DFT results

Formula  Space group  System  Method  Remark  E_surf [J m⁻²]
rhombohedral Hf₈C₅  R3̄m  (011̄2)-oriented surface  r2SCAN  -  2.03
tetragonal Zn₄PS₂I  I4̄2m  (101)-oriented surface  r2SCAN  -  0.36
orthorhombic Zr₄W₃Re₅  Amm2  (010)-oriented surface  r2SCAN  -  3.06
tetragonal Cu₂NiAl  P4/mmm  (110)-oriented surface, spin-unpolarized  r2SCAN  -  1.95
hexagonal RhSi  P6₃/mmc  (101̄1)-oriented surface  r2SCAN  -  1.15
monoclinic Ti₆BN₃  P2₁/m  (101̄)-oriented surface  r2SCAN  -  2.30
monoclinic Na₂W₂O₇  P2₁/c  (010)-oriented surface  r2SCAN  -  0.13
orthorhombic Ta₃Ir₄Al₂Sb₃  Fmm2  (100)-oriented surface  r²SCAN+rVV10  may be polar  2.12